{"compound": "ScIn4N5", "space_group": "I4/m, #87", "method": "PET-MAD-S 1.6 (machine-learned potential)", "lowest zone-center optical phonon frequency (negative if imaginary) [cm^-1]": 139.9}
{"compound": "TaAgCu2", "space_group": "P4/mmm, #123", "method": "PET-OMat-S (machine-learned potential)", "lowest zone-center optical phonon frequency (negative if imaginary) [cm^-1]": 85.51}
{"compound": "Hf2TaNbC4", "space_group": "I4/mmm, #139", "method": "PET-OMat-S (machine-learned potential)", "lowest zone-center optical phonon frequency (negative if imaginary) [cm^-1]": 151.6}
{"compound": "ScPd5As", "space_group": "P4/mmm, #123", "method": "DFT (PBEsol)", "lowest zone-center optical phonon frequency (negative if imaginary) [cm^-1]": 101.5, "phonon-limited basal-plane resistivity at 300 K [uOhm cm]": 22.06, "phonon-limited resistivity along the c axis at 300 K [uOhm cm]": 11.84, "EPC constant λ": 0.171, "electronic mean free path ℓ at 300 K [nm]": 25.54}